Calculated properties

Task: estimate the r2SCAN result for K4Nb3O10 (I4/mmm) (remark: the magnetic order is undecided).
Answer: largest atomic moment 0.22 μB, magnetisation 0.05 T, size of the spin polarisation at Fermi level 86 % and lead of parallel spins over the best other order 0.0 meV per magnetic atom

Task: estimate the r2SCAN result for the (0001) surface of SrZr3N4 (R-3m).
Answer: surface energy 1.21 J/m2

Q: What does r2SCAN give for monoclinic Ni₂Pr₆N (P2₁/c)?
A: The volume is 26.3 Å³/atom.

Task: estimate the r2SCAN result for AlB2-type NbB₂ (P6/mmm).
Answer: resistivity at 300 K of a square wire 8 nm wide in r2SCAN, with any correction for spin-orbit coupling 17.4 μΩ cm, Drude lifetime of the electrons at 300 K in r2SCAN, with any correction for spin-orbit coupling 6.6 fs, phonon-limited resistivity at 77 K by Ziman's formula in r2SCAN, with any correction for spin-orbit coupling 0.95 μΩ cm, plasma energy in r2SCAN, with any correction for spin-orbit coupling 8.66 eV, rise of the phonon-limited resistivity with temperature at 300 K in r2SCAN, with any correction for spin-orbit coupling 0.437 % per K and ratio of the highest to the lowest resistivity by direction in r2SCAN, with any correction for spin-orbit coupling 1.01

Q: What does r2SCAN give for an orthorhombic La₂Ba₂O₅(1 0 0) slab (Cmce)?
A: The surface energy is 0.68 J/m2.

Task: estimate the r2SCAN, with independent particles result for cubic Co₆Pa₂B (Fm-3m).
Answer: film's extinction coefficient k at 365 nm 3.97 and film's refractive index n at 365 nm 4.36

Q: What does r2SCAN give for trigonal CoSb₂O₆ (P-31m)?
A: The formation energy is -1.42 eV/atom.

Task: estimate the r2SCAN result for rhombohedral Y₄P₃ (R-3m).
Answer: product of λ and the phonons' mean square energy in r2SCAN, with any correction for spin-orbit coupling 71 meV² and logarithmic mean energy of the phonons that couple in r2SCAN, with any correction for spin-orbit coupling 17.3 meV

Q: What does r2SCAN+rVV10 give for NaAg2AsSe4 (I-42m)?
A: The volume is 26.5 Å³/atom.

Task: estimate the r2SCAN result for orthorhombic GaNiSc₂Ge₅ (Amm2).
Answer: shear modulus 57 GPa and Young's modulus 142 GPa

Task: estimate the HSE06 result for rhombohedral ordered Ga₀.₅Al₀.₅Sb (R3m).
Answer: magnetic moment 0.00 μB/atom

Task: estimate the r2SCAN+rVV10 result for AgMg2GaTe4 (I-42m) (temperature: 300, grain: 2).
Answer: lattice thermal conductivity in its best direction at 300 K by the Boltzmann equation in r2SCAN 2.60 W/(m K), mean lattice thermal conductivity with one isotope of each element at 300 K by the Boltzmann equation in r2SCAN 2.59 W/(m K), share of the heat-carrying phonons' scattering that is by four-phonon collisions at 300 K by the Boltzmann equation in r2SCAN 23.6 %, free path beyond which half of the heat is carried at 300 K by the Boltzmann equation in r2SCAN 82.8 nm, lattice thermal conductivity along a at 300 K by the Boltzmann equation in r2SCAN 2.60 W/(m K) and lattice thermal conductivity along b at 300 K by the Boltzmann equation in r2SCAN 2.60 W/(m K)